{"compound": "V4Al3", "space_group": "I4/mmm", "method": "r2SCAN meta-GGA", "mean imaginary part of the interband dielectric function from 800 to 2500 nm": 33}
{"compound": "Ba2NpHfO6", "space_group": "C2/m", "method": "r2SCAN+U", "Hf quadrupolar coupling constant CQ (absolute value) [MHz]": 142, "highest NQR transition frequency for Hf [MHz]": 28.4}
{"compound": "Ca(SeH)I", "space_group": "P63mc", "method": "r2SCAN+rVV10", "calculated band gap [eV]": 3.85}
{"compound": "Ag2HgGeSe4", "space_group": "I-42m", "method": "r2SCAN+rVV10", "volume-specific absorption cross-section σ_abs/V of a small sphere in H₂O (400–700 nm) [μm²/μm³]": 9.3, "volume-specific absorption cross-section σ_abs/V of a small sphere in H₂O (700–1350 nm) [μm²/μm³]": 3.1}
{"compound": "Ba2PdO3", "space_group": "Immm", "method": "r2SCAN meta-GGA", "CBM effective mass [m_0]": 0.46}
{"compound": "Sc4NiPdCu2", "space_group": "R-3m", "method": "r2SCAN meta-GGA", "Pd quadrupolar coupling constant CQ (absolute value) [MHz]": 20.3, "highest NQR transition frequency for Pd [MHz]": 6.09, "Cu-site Vzz [×10²¹ V/m²]": 0.03}
{"compound": "Sc4PdGaAl2", "space_group": "R-3m", "method": "r2SCAN meta-GGA", "density of states at the Fermi level [per eV per atom]": 0.53}
{"compound": "YSc3Pt4", "space_group": "P4/mmm", "method": "r2SCAN meta-GGA", "ρλ along the worst axis [×10⁻¹⁶ Ω m²]": 8.75}
{"compound": "MnPt2Zn", "space_group": "I4/mmm", "method": "r2SCAN meta-GGA", "elastic stiffness C11 [GPa]": 258, "elastic stiffness C12 [GPa]": 149, "elastic stiffness C13 [GPa]": 157, "elastic stiffness C33 [GPa]": 238, "elastic stiffness C44 [GPa]": 94.0, "elastic stiffness C66 [GPa]": 106}
{"compound": "indium metal (In)", "space_group": "R-3m", "method": "r2SCAN meta-GGA", "interband part of Im ε(ω) at a photon energy of 0.5 eV": 0.81, "interband part of Im ε(ω) at a photon energy of 0.75 eV": 4.3, "interband part of Im ε(ω) at a photon energy of 1 eV": 14, "interband part of Im ε(ω) at a photon energy of 1.25 eV": 24, "interband part of Im ε(ω) at a photon energy of 1.5 eV": 28, "interband part of Im ε(ω) at a photon energy of 2 eV": 35}
{"compound": "BaPd2InSn", "space_group": "P4/nmm", "method": "r2SCAN meta-GGA", "unscreened plasma energy of the conduction electrons [eV]": 4.40, "lowest principal unscreened plasma frequency [eV]": 2.45, "lowest bulk plasmon energy [eV]": 10.37, "−ε1/ε2 at 633 nm": 1.2, "solar absorptance of an opaque sample [%]": 33, "T_vis of a 10 nm film [%]": 47}
{"compound": "Sr2MnAlO6", "space_group": "Fm-3m", "method": "r2SCAN+U", "manganese 3d occupation number per atom": 4.8, "mean energy of the filled manganese 3d states measured from the Fermi level [eV]": -3.83, "aluminum 3p occupation number per atom": 0.6, "mean energy of the filled aluminum 3p states measured from the Fermi level [eV]": -4.03, "oxygen 2p occupation number per atom": 5.1, "mean energy of the filled oxygen 2p states measured from the Fermi level [eV]": -2.24}
{"compound": "LaRhBN", "space_group": "P4/nmm", "method": "r2SCAN meta-GGA", "elastic stiffness C11 [GPa]": 237, "elastic stiffness C12 [GPa]": 136, "elastic stiffness C13 [GPa]": 130, "elastic stiffness C33 [GPa]": 308, "elastic stiffness C44 [GPa]": 68.3, "elastic stiffness C66 [GPa]": 112}
{"compound": "SrGeF6", "space_group": "R-3m", "method": "r2SCAN meta-GGA", "CBM effective mass [m_0]": 0.60}
{"compound": "NaSbO2F2", "space_group": "P21/c", "method": "r2SCAN meta-GGA", "distance between the nearest antimony and oxygen atoms [Å]": 1.94, "distance between the nearest antimony and fluorine atoms [Å]": 1.97, "distance between the nearest sodium and fluorine atoms [Å]": 2.20}
{"compound": "Ti4CoZn", "space_group": "P4/mmm", "method": "r2SCAN meta-GGA", "V/N [A^3/atom]": 15.2}
{"compound": "LuBi3O6", "space_group": "R-3", "method": "GW (G0W0@r2SCAN)", "calculated smallest valence-to-conduction band separation at the same k-point [eV]": 3.86, "QP weight at the VBM": 0.76, "QP weight at the CBM": 0.81, "calculated band gap including spin-orbit coupling [eV]": 3.49, "calculated lowest direct bandgap including spin-orbit interaction [eV]": 3.58}
{"compound": "Ta2NiIr", "space_group": "P4/mmm", "method": "r2SCAN meta-GGA", "real part of the relative permittivity at 633 nm": 1.3, "absorptive part ε2 of the complex permittivity for 633 nm light": 32}
{"compound": "yttrium sesquisulfide (Y2S3)", "space_group": "Pnma", "method": "r2SCAN meta-GGA", "hydrostatic pressure coefficient of the energy gap [meV/GPa]": -39.0, "calculated band gap volume deformation potential [eV]": 3.21, "calculated dE_g^dir/d ln V [eV]": 3.21, "bulk modulus B [GPa]": 82.1}
{"compound": "Nb4C2BiS", "space_group": "P-6m2", "method": "r2SCAN meta-GGA", "niobium 4d occupation number per atom": 4.1, "mean energy of the filled niobium 4d states measured from the Fermi level [eV]": -3.68, "carbon 2p occupation number per atom": 3.2, "mean energy of the filled carbon 2p states measured from the Fermi level [eV]": -4.79, "bismuth 6s occupation number per atom": 1.7, "mean energy of the filled bismuth 6s states measured from the Fermi level [eV]": -11.83}
{"compound": "Ba2Sc2(B2O5)(BO3)2", "space_group": "C2/c", "method": "r2SCAN meta-GGA", "G-modulus [GPa]": 38.4, "Young's modulus E [GPa]": 102, "negative ratio of transverse to axial strain": 0.33, "density ρ [g/cc]": 4.14, "bulk modulus B [GPa]": 96.9, "universal anisotropy index A^U": 2.5}
{"compound": "Y2Ag2Sn3", "space_group": "Cmcm", "method": "r2SCAN meta-GGA", "reflectivity at 450 nm [%]": 55, "reflectivity at 550 nm [%]": 52, "reflectivity at 633 nm [%]": 53, "reflectivity at 650 nm [%]": 53}
{"compound": "Y2Ir3AlSi4", "space_group": "P-4m2", "method": "r2SCAN meta-GGA", "interband part of Im ε(ω) at a photon energy of 0.5 eV": 81, "interband part of Im ε(ω) at a photon energy of 0.75 eV": 40, "interband part of Im ε(ω) at a photon energy of 1 eV": 28, "interband part of Im ε(ω) at a photon energy of 1.25 eV": 20, "interband part of Im ε(ω) at a photon energy of 1.5 eV": 20, "interband part of Im ε(ω) at a photon energy of 2 eV": 14}
{"compound": "NpSb2", "space_group": "Cmce", "method": "r2SCAN+rVV10", "average Np Bader charge [e]": 1.41, "average Sb Bader charge [e]": -0.71}